Computed values

Compound & Space group & Method & AFQMC volume correction [%] \\
\hline
orthorhombic K$_{2}$TiO$_{2}$S & Cmcm & AFQMC on the volume (against r2SCAN+rVV10) & 1.3 \\
Sr2Ge & Fm-3m & AFQMC on the volume (against r2SCAN) & -1.6 \\
tetragonal Cs$_{4}$SnTe$_{4}$ & I$\bar{4}$2m & AFQMC on the volume (against r2SCAN+rVV10) & -0.5 \\
orthorhombic YAlO$_{3}$ & - & AFQMC on the volume (against r2SCAN) & 0.2 \\
orthorhombic BeSiN$_{2}$ & Pmc2$_{1}$ & AFQMC on the volume (against r2SCAN) & 0.6 \\